compound & system & functional & remark & result \\
\hline
gaseous MoCl3(OiPr)2 & - & ωB97M-V//PBE0-D3(BJ) & - & ground-state 2S+1 2 \\
gaseous Mo(NtBu)H⁻ & anion of: (tert-butylimido)hydridomolybdenum & ωB97M-V//ωB97X-D3(BJ) & a ground state's spin is unsure & 2S+1 (ground state) 3 \\
gaseous Ir(allyl)(CO)3 & - & ωB97M-V//PBE0-D3(BJ) & - & ground-state 2S+1 1 \\
gaseous ZrOI⁺ & cation of: iodooxozirconium & ωB97M-V//ωB97X-D3(BJ) & - & 2S+1 (ground state) 1 \\
gaseous HfMe3 & - & ωB97M-V//PBE0-D3(BJ) & - & ground-state 2S+1 2 \\
gaseous W(CO)2(NH3) & name: amminedicarbonyltungsten & ωB97M-V//ωB97X-D3(BJ) & - & 2S+1 (ground state) 3 \\
gaseous IrMe⁻ & anion of: methyliridium & ωB97M-V//ωB97X-D3(BJ) & - & 2S+1 (ground state) 2 \\
gaseous Ta(NMe2)2⁺ & cation of: bis(dimethylamido)tantalum & ωB97M-V//ωB97X-D3(BJ) & a ground state's spin is unsure; spin-contaminated & 2S+1 (ground state) 1 \\